Computed values

According to r²SCAN, substitutional Fe on the Rh site (Fe(Rh)) in Rh2CuGe [Fm-3m] (1 of 16 replaced) (remark: doubtful) has a density of states N(E) averaged over approximately EF ± 0.4 eV of 0.395 states/eV per atom.
According to HSEsol, the (0001) surface of Mn2Ga2Si [P-3m1] (10.0 Å film) has a net magnetization of 1.47 μ_B/atom.
According to vdW-DF2, ZrSe5 [Cmcm] has a min. optical phonon freq. at Γ (imag. as negative) of 19.48 cm⁻¹.
At the HSE06 level, a neutral Se vacancy (V(Se)) (site 4 of 8) in ordered Cd0.625Zn0.375Se [P3m1] (supercell of 48 atoms) shows an average outward displacement of the defect's nearest neighbors of -0.487 Å and a max. displacement of host atoms of 0.693 Å.
At the LDA level, a neutral S vacancy (V(S)) (site 4 of 4) in CsIn5S8 [C2/m] (28-atom simulation cell, with respect to the elemental phases) (remark: doubtful: it includes the strain energy of another functional's geometry) shows a defect formation energy of 2.42 eV.
According to r²SCAN, substitutional Ti on the vanadium site (Ti(V)) in V2Fe3Si [P63/mmc] (1 of 12 replaced) (remark: doubtful) has a density of states N(E) averaged over approximately EF ± 0.4 eV of 0.723 states/eV per atom.
At the r²SCAN level, a neutral Ba vacancy (V(Ba)) in BaAg2InSe4 [I-42m] (supercell of 32 atoms) (remark: doubtful: the average over energy may be far from the value at the Fermi level itself, and can even change the other way) shows a density of states N(E) averaged over approximately EF ± 0.4 eV of 0.353 states/eV per atom.
At the r²SCAN+D3(BJ) level, substitutional Bi on the Sn site (Bi(Sn)) in Sn2GeS2Se4 [C2/m] (1 of 6 replaced) (remark: doubtful) shows a total magnetic moment per cell of 0.000 Bohr magnetons and a max. atomic spin moment ms of 0.000 Bohr magnetons.
At the HSE06 level, a (001)-oriented BaTiS4 surface [C2/c] (5.6 Å thick) shows a surface energy σ of 0.19 J m-2.
At the r²SCAN level, neutral antisite Mg on the La sublattice (Mg(La)) in CaMg2LaAg4 [R-3m] (supercell of 32 atoms) shows an average outward displacement of the defect's nearest neighbors of -0.312 Å and a max. displacement of host atoms of 0.325 Å.
At the MS1 level, a neutral Rh vacancy (V(Rh)) in BaRhPtIn2 [P4/nmm] (supercell of 30 atoms) shows a density of states N(E) averaged over approximately EF ± 0.4 eV of 0.511 states/eV per atom.
At the PBEsol level, a neutral H interstitial (H(i)) in CaMgSb2 [Pmmn] (32-atom simulation cell, with respect to the elemental phases) (remark: doubtful: the cells may differ in a second way, such as a distortion that only some of them made, so their differences needn't come from the stated change) shows a defect formation energy of 0.57 eV.
At the BLYP level, La2O [P4/mmm] shows a computed band gap of 0.00 eV.
According to r²SCAN, a neutral Co vacancy (V(Co)) (11-fold site) in MnCo6P4 [P-6m2] (supercell of 33 atoms) has an average outward displacement of the defect's nearest neighbors of -0.021 Å and a max. displacement of host atoms of 0.107 Å.
According to r²SCAN+SOC, a (101)-oriented Nb5S4 surface [I4/m] (6.2 Å thick) (remark: doubtful: it includes the strain energy of another functional's geometry) has a surface energy σ of 1.46 J m-2.
According to r²SCAN, a (100)-oriented YAgSe2 surface [P-421m] (6.6 Å thick) has an electron affinity χ of 3.93 eV.